WF₆ on amorphous Al₂O₃ with 7.2 OH/nm², associative (non-dissociative) adsorption at 0.90 nm⁻²
functional: r²SCAN+rVV10
remark: one small patch, and a learned potential made the glass; the surface is metastable, as it has a lower form; a bond of the surface opens
minimum W-O distance between adsorbate W and surface O: 2.13 Å
shortest hydrogen bond donated by surface O-H groups, H···F distance: 2.10 Å
largest Δr(W–F) upon adsorption: 0.067 Å